Simulation summary

Within r2SCAN, AgZnPSe4 [I-4] is found to have a high-frequency dielectric constant ε_∞ (r2SCAN) of 6.73.
The (101) face of FePtAl2 [P4/mmm, No. 123] was studied in r2SCAN, where its work function φ equals 4.5 eV.
Within r2SCAN, Ni2Al3Si [P-4m2, No. 115] is found to have a formation enthalpy of -0.5 eV/atom.
Within r2SCAN, the (131) face of Hf2IrAl3 [Ama2, No. 40] is found to have a surface energy per unit area of 2.1 J m⁻².